Calculated properties

LAK run on O8Sn3Zn2 [P63mc, #186], Bi_Zn (6-fold site), 1 in every 4 substituted (remark: doubtful: it includes the strain energy of another functional's geometry) finished: energy of substitution = 2.56 eV
PBE run on rhombohedral Sb [R-3m, #166], Sn_Sb, 1 in every 32 substituted finished: energy of substitution = 0.00 eV
PET-OMAD-S (machine-learned potential) run on AsMoSi [P4/nmm, #129], Sb_Si, 1 in every 8 substituted finished: energy of substitution = 2.27 eV
MACE-MPA-0+D3(BJ) (machine-learned potential) run on S7SeW4 [P3m1, #156], I_S (site 1 of 7), 1 in every 28 substituted finished: energy of substitution = 1.67 eV